PBE run on BiSbS3, sheet finished: conduction band minimum below the vacuum level = 5.28 eV
MS2 run on CdI2, sheet, +0.8% biaxial strain in its plane finished: conduction band minimum below the vacuum level = 3.72 eV
r2SCAN+SOC run on ordered W0.5Mo0.5Se2, sheet finished: conduction band minimum below the vacuum level = 3.89 eV
PBEsol run on GeBi2Te4, sheet, +1.6% equibiaxial in-plane strain (remark: doubtful) finished: conduction band minimum below the vacuum level = 5.09 eV
HSE06 run on CdMnCl4, sheet finished: conduction band minimum below the vacuum level = 3.14 eV
HSE06 run on WS2, sheet, -0.5% uniaxial strain along the shortest lattice vector finished: conduction band minimum below the vacuum level = 3.76 eV
PBEsol run on TiSnS4, sheet, +4.8% biaxial strain in its plane finished: conduction band minimum below the vacuum level = 6.35 eV
HSE06 run on InGaSSe, sheet, -1.5% equibiaxial in-plane strain (remark: doubtful) finished: conduction band minimum below the vacuum level = 3.62 eV
r²SCAN run on HfZrS2Se2, sheet finished: conduction band minimum below the vacuum level = 5.23 eV
HSE06@PBE run on MoS2, sheet finished: conduction band minimum below the vacuum level = 3.65 eV
RPBE run on LuTaS2Se2, sheet, +0.5% biaxial strain in its plane (remark: doubtful) finished: conduction band minimum below the vacuum level = 5.61 eV
LDA run on BN, sheet finished: conduction band minimum below the vacuum level = 1.45 eV
WC run on SnSe, sheet, -2% equibiaxial in-plane strain finished: conduction band minimum below the vacuum level = 3.43 eV
PBE run on Bi2InSbTe6, sheet, +2% equibiaxial in-plane strain (remark: doubtful) finished: conduction band minimum below the vacuum level = 4.63 eV
PW91 run on Bi2AlSbTe6, sheet (remark: doubtful) finished: conduction band minimum below the vacuum level = 4.20 eV
HSE06@PBE run on SnSiS2Se2, sheet, +1.2% biaxial strain in its plane (remark: doubtful) finished: conduction band minimum below the vacuum level = 5.37 eV
PBE run on MoSe2, sheet finished: conduction band minimum below the vacuum level = 3.89 eV
PBEsol run on HfSSe, sheet finished: conduction band minimum below the vacuum level = 5.07 eV
PBE0@PBE run on ordered ZrSe1.5S0.5, sheet finished: conduction band minimum below the vacuum level = 4.50 eV
PBEsol run on Sn2SbPCl2, sheet, cell parameters taken from Sn2AsPCl2 (remark: doubtful) finished: conduction band minimum below the vacuum level = 3.94 eV
PBE run on PbS, sheet (remark: doubtful) finished: conduction band minimum below the vacuum level = 4.79 eV
PBEsol run on HfS2, sheet finished: conduction band minimum below the vacuum level = 5.18 eV
HSE06 run on GeBiSbTe4, sheet, uniaxial ΔL/L_0 = -1% along the in-plane direction orthogonal to a shortest lattice vector (remark: doubtful) finished: conduction band minimum below the vacuum level = 4.86 eV
PBE run on GeBrI, sheet (remark: doubtful) finished: conduction band minimum below the vacuum level = 4.15 eV
PBEsol run on SnCl2, sheet, cell parameters taken from PbCl2 finished: conduction band minimum below the vacuum level = 4.46 eV
PBE run on GeBi2S2Te2, sheet, uniaxial ΔL/L_0 = +0.8% along the in-plane direction orthogonal to a shortest lattice vector (remark: doubtful) finished: conduction band minimum below the vacuum level = 4.85 eV
PBEsol run on MoSSe, sheet (remark: doubtful) finished: conduction band minimum below the vacuum level = 4.32 eV
HSE06 run on ordered Mg0.5Cd0.5Cl2, sheet, uniaxial ΔL/L_0 = +4% along the in-plane direction orthogonal to a shortest lattice vector finished: conduction band minimum below the vacuum level = 3.11 eV
PBEsol run on ordered PtSe0.25S1.75, sheet (remark: doubtful) finished: conduction band minimum below the vacuum level = 4.67 eV
HSE06@PBE run on ordered W0.5Mo0.5S2, sheet, -1% uniaxial strain along the shortest lattice vector finished: conduction band minimum below the vacuum level = 3.56 eV
PBE run on WSe2, sheet finished: conduction band minimum below the vacuum level = 3.55 eV
PBEsol run on PtSSe, sheet (remark: doubtful) finished: conduction band minimum below the vacuum level = 4.13 eV